{"compound": "InSrB2O6", "space_group": "No. 148", "system": "Si at the B position (Si_{B}), 1 in every 8 substituted", "method": "GGA-PBEsol", "density of electronic states g(E) within roughly 0.4 eV on either side of the Fermi level [states/eV per atom]": 0.444}
{"compound": "SnRhLu (10-10) surface", "space_group": "No. 189", "system": "film 6.5 angstroms in thickness", "method": "r2SCAN+SOC", "density of electronic states g(E) within roughly 0.2 eV on either side of the Fermi level [states/eV per atom]": 0.723}
{"compound": "Ga2AuLa", "space_group": "No. 63", "method": "vdW-DF2", "ΔHf [eV/atom]": -0.62}
{"compound": "ScGeNbO6", "space_group": "P42nm", "system": "neutral Ge-on-Nb antisite, 36-atom cell", "method": "DD-RSH-CAM", "theoretical maximum bandgap in the neighbourhood of the Fermi energy [eV]": 3.225, "theoretical gap between the highest occupied and lowest unoccupied levels [eV]": 1.024, "net magnetic moment of the simulation cell (spin only) [μB]": 1, "largest single-site spin moment (m_max) [μB]": 0.372}
{"compound": "Cu4BaSe3", "space_group": "No. 63", "system": "neutral vacancy on the Se sublattice (V_{Se}) (3-fold site), 32-atom simulation cell, with respect to the elemental phases", "method": "MACE-MPA-0 (machine-learned potential)", "defect formation enthalpy ΔHf [eV]": 2.13}
{"compound": "AgYLaMg (110) surface", "space_group": "No. 99", "system": "film 5.3 angstroms in thickness", "method": "r²SCAN", "electron work function [eV]": 3.60}
{"compound": "CoLiSO4F", "space_group": "No. 2", "system": "Mn at the Co position (Mn_{Co}) (site 1 of 2), 1 in every 4 substituted", "method": "PBEsol+DMFT", "maximum PM-phase persistent d-shell moment [μB]": 4.871, "largest instantaneous d-shell magnetic moment [μB]": 4.883}
{"compound": "2H delafossite AlAgO2", "system": "In at the Ag position (In_{Ag}), 12.5% In doping", "method": "r²SCAN", "a-axis lattice constant [Å]": 2.880, "lattice parameter c [Å]": 12.41, "average bond length at the dopant site (2 nearest neighbors) [Å]": 2.249, "change in average atomic volume [%]": 1.320}